Simulation summary

1. Al6AsSb5 (space group Cm), neutral Sb vacancy (site 3 of 5), 48-atom cell: HSE06 calculated largest energy gap near the Fermi level 0.554 eV, calculated energy of the lowest unoccupied state relative to the highest occupied state 0.000 eV